First-principles data

an antiparallel bilayer of PtS2 midway between AbC AcB and AbC BaC stacking, under a vertical pressure of 8 GPa, sites lettered from the bottom, anions in capitals by optB86b-vdW (remark: not checked against measurements; sensitive to the choice of valence shells) -> relative stacking energy (enthalpy) with AbC AcB set to zero 82.00 meV per unit cell, interlayer distance between facing atomic planes 2.368 Å